{"formula": "second intermediate along the pathway by which HBr breaks the In–Sb bond of InCl2(H2O)-SbH2 (a cluster representing InSb) in water", "case": "3 further explicit waters, etchant at 1 mol/L, its parts already together, a path on which the metal first binds the new group; at this point: with the bond whole and a new group other than water on the metal", "xc": "B3LYP-D4/C-PCM", "In–Sb distance to the leaving group [Å]": 3.040, "length of the new In-Br bond [Å]": 2.638, "bond angle between the newly attached and departing groups [degrees]": 90}
{"formula": "the first transition state in the aqueous cleavage of the In-Sb bond of In(OH)2(H2O)-SbH2 (a cluster model of InSb) by HCl", "case": "3 further explicit waters, etchant at 1 mol/L, its parts already together, a path on which the metal first binds the new group; at this point: In-Cl forms", "xc": "B3LYP-D4/C-PCM", "In–Sb distance to the leaving group [Å]": 2.777, "imaginary frequency magnitude [cm^-1]": 47, "d(In–Cl) of the forming bond [Å]": 3.020, "∠(forming bond, bond to LG) [degrees]": 86}
{"formula": "TS2 structure on the In–Sb cleavage pathway of InCl2(H2O)-SbH2 (a molecular model of InSb) reacting with HBr in water", "case": "3 further explicit waters, etchant at 1 mol/L, its parts already together, a path on which the metal first binds the new group; at this point: H transfer", "xc": "B3LYP-D4/C-PCM", "In–Sb distance to the leaving group [Å]": 2.777, "imaginary frequency magnitude [cm^-1]": 473}
{"formula": "first transition state in the aqueous oxidation of the In-Sb bond of In(OH)2(H2O)-SbH2 (a cluster model of InSb) by H2O2", "case": "3 further explicit waters, etchant at 1 mol/L, multistep oxidation; at this point: In-O forms and 2 H transfers", "xc": "B3LYP-D4/C-PCM", "In–Sb distance to the leaving group [Å]": 2.775, "imaginary frequency magnitude [cm^-1]": 896, "d(In–O) of the forming bond [Å]": 2.434, "∠(forming bond, bond to LG) [degrees]": 98}